| Compound | Case | Theory | Remark | Formation energy (against SiH4(g) and H2(g)) [eV] |
|---|---|---|---|---|
| SiH3SiHSiH3 on the Si-terminated (10-12) surface of TaSi2 precovered with 6.5 I/nm² | surface cell area 1.53 nm² | RPBE//rev-vdW-DF2 | the same calculation in rev-vdW-DF2 missed its lab check on clean surfaces; the surface itself rearranges; the layer rearranges into a higher form than its reference, and a lower one may exist; an adsorbate has partly split; the search may have missed a lower arrangement of the layer | 2.36 |